[rev-vdW-DF2] HCl adsorbed on the Cl-precovered (4.8 nm⁻²), Si-terminated (112) surface of tetragonal MoSi2, cell cross-section 1.24 nm^2: Cl-H bond length within the adsorbate = 1.31 Å
[rev-vdW-DF2] HCl/t-WSi2(112) (Si-terminated): Cl-H bond length within the adsorbate = 1.31 Å
[rev-vdW-DF2] HCl adsorbed on Ni/Si-terminated NiSi(010) (axes b < a < c): Cl-H bond length within the adsorbate = 1.32 Å